DFT results

[DFT-PBEsol] Al5C3N (P63mc, hexagonal), +3% biaxial strain in the (10-10) plane: theoretical smallest direct gap = 1.419 eV
[rev-vdW-DF2] GeBi2STe3 (R3m): mean electron effective mass = 0.20 m_e
[DFT-r2SCAN] Cu2In2SO3 (Cm): lattice constant a = 11.68 Å, lattice constant b = 3.445 Å, lattice constant c = 5.833 Å, β of the conventional cell = 90.83 °
[r2SCAN+D3(BJ)] Cd4Al2PNO4 (Cm, monoclinic): formation energy = -1.3 eV/atom